CHGNet 0.3.0 (machine-learned potential) predicts that CuKCl<sub>2</sub> (No. 122) ((001) in-plane biaxial strain of +1.5%) has an E<sub>strain</sub> of 1.467 meV atom⁻¹ and a mean in-plane stress σ<sub>∥</sub> (positive = tensile) of 0.600 GPa.
HSE predicts that Cs<sub>2</sub>I<sub>2</sub>S<sub>5</sub>O (No. 8) has a maximum phonon frequency at Γ (simulation cell) of 768.7 cm⁻¹ and a ΔH<sub>mix</sub> relative to CsIO<sub>3</sub> (R3m) and CsIS<sub>3</sub> (R3m) of 29.68 meV atom⁻¹.